First-principles data

tetragonal SnZnO2 (P4mm) by PBE+D3 (remark: doubtful) => hole mass (harmonic mean over directions) 0.904 m_e
monoclinic ordered Sc0.6In0.4N (C2/m) by PET-OMAD-S (machine-learned potential) (remark: without LO-TO splitting) => highest zone-center phonon 533 cm⁻¹
hexagonal PbMgSSe (P-6m2), at the lattice parameters of PbCdSSe by PBE+D3(BJ) => calculated band gap 0.97 eV
GeS2 (P42/nmc) by PBE+D3(BJ) (remark: without LO-TO splitting) => highest zone-center phonon 449 cm⁻¹